At the optB88-vdW//r2SCAN+rVV10 level, the reaction MoCl5 → MoCl4* + Cl* at a full inhibitor layer of butanethiol (bound by BuSH → C4H9S* + ½ H2; 5.6 per nm²), less one molecule per cell, on bare (110) face of copper (simulation cell cross-section 1.08 nm²) (remark: not checked against measurements; the inhibitors move aside, over an unknown barrier; the top may be a constrained point on the way into the layer) shows an apparent barrier (transition state vs. separated reactants) of -1.18 eV and a change in transition-state energy on inhibition, inhibited minus uninhibited, most favourable site on each surface of 2.46 eV.

At the optB88-vdW//r2SCAN+rVV10 level, the reaction O-[C3H9Si]* + HfCp(OMe)3 → O-Hf(C5H5)(OMe)2* + [C3H9Si]OMe (HfCp(OMe)3 = (cyclopentadienyl)trimethoxohafnium) at a full inhibitor layer of (dimethylamino)trimethylsilane (bound by SiMe3(NMe2) + H* → SiC3H9* + C2H7N; 2.5 per nm²) on OH-terminated amorphous HfO₂ (6.7 OH nm⁻²) (simulation cell cross-section 1.19 nm²) (remark: not checked against measurements; from a constrained structure, not a true saddle; one patch of a glass that a learned potential made) shows an apparent barrier (transition state vs. separated reactants) of 0.12 eV and a surface reaction barrier starting from the adsorbed state of 1.28 eV.

According to optB88-vdW//r2SCAN+rVV10, the reaction [C4H9S]* + Ru(EtCp)2 → EtCp* + [C4H9S]Ru(EtCp) (Ru(EtCp)2 = bis(ethylcyclopentadienyl)ruthenium) at a full inhibitor layer of butanethiol (bound by BuSH → C4H9S* + ½ H2; 5.3 per nm²) on (2×1) oxygen-covered W(110) surface (½ ML in threefold sites) (simulation cell cross-section 1.70 nm²) (remark: not checked against measurements; an inhibitor lifts off the surface, over an unknown barrier; from a constrained structure, not a true saddle) has an apparent barrier (transition state vs. separated reactants) of 5.29 eV and a surface reaction barrier starting from the adsorbed state of 6.10 eV.

According to optB88-vdW//r2SCAN+rVV10, the reaction Cu(hfac)2 → Cu(hfac)* + hfac* (Cu(hfac)2 = bis(hexafluoroacetylacetonato)copper) on bare (0001) face of ruthenium (simulation cell cross-section 1.57 nm²) (remark: r2SCAN+rVV10 missed its lab check on barriers; a higher saddle may lie on the way; an unconfirmed saddle) has an apparent barrier (transition state vs. separated reactants) of -3.83 eV.